Calculated properties

PBE+U predicts that Ca2FeB2O6 (space group P21/c) has an average volume per atom of 12 Å^3/atom.

r²SCAN gives Co4NiSi10 (space group C2/m) (under uniaxial strain of -1.2% in the [010] direction) an average volume per atom of 13 Å^3/atom.

rev-vdW-DF2 predicts that Sn2S3Se (space group P3m1) (+0.75% (0001) biaxial strain) has an average volume per atom of 24 Å^3/atom.

CHGNet 0.3.0 (machine-learned potential) gives MgCd2ZnO4 (space group R3m) an average volume per atom of 15 Å^3/atom.

r²SCAN gives GaAlNAs (space group R3m) (+1.5% biaxial strain in the (0001) plane) an average volume per atom of 17 Å^3/atom.

PBE+D3(BJ) gives AlB7N8 (space group Cmm2) (-3% uniaxial strain along [001]) an average volume per atom of 9 Å^3/atom.

PBE+U gives Rb2AgFeF6 (space group I4/mmm) an average volume per atom of 17 Å^3/atom.

r²SCAN gives D03 Fe3Al an average volume per atom of 12 Å^3/atom.